First-principles data

DD-r2SCAN run on HfSiO4 [I41/amd], Ti on Hf's site, net spin 1 μB at charge +1 and 0 μB at charge 0 (remark: such values missed their lab check) finished: effective phonon energy (charge +1, along the +1/0 configuration coordinate) = 33 meV, relaxation energy (charge 0, from the geometry of charge +1) = 1.67 eV, Huang Rhys factor (charge 0, from the geometry of charge +1) = 43, effective phonon energy (charge 0, along the +1/0 configuration coordinate) = 35 meV, emission width at 0 K (electron capture at charge +1) = 0.61 eV